Calculated properties

ZrTi2Nb6 (space group No. 12) by SOGGA11 (remark: doubtful: it relaxed to a cell whose proportions differ from the given one's by over 8%) => density of states within about 0.2 eV of the Fermi level 1.395 states/eV per atom
Fe2CoCuB4 (space group Imm2), -2.4% uniaxial strain along [100] by AM05 => density of states within about 0.2 eV of the Fermi level 0.571 states/eV per atom, spin polarisation near the Fermi level -40.59 %, largest spin moment on one atom 0.773 μB
CrFe2Co (space group No. 119) by DFT (PBEsol) (remark: doubtful) => density of states within about 0.2 eV of the Fermi level 1.272 states/eV per atom, mean Fermi velocity 2.569 10⁵ m/s, spin polarisation near the Fermi level 2.27 %, largest spin moment on one atom 0.983 μB
V6O (space group No. 162), constrained to the Fe6O lattice by TM => density of states within about 0.2 eV of the Fermi level 1.273 states/eV per atom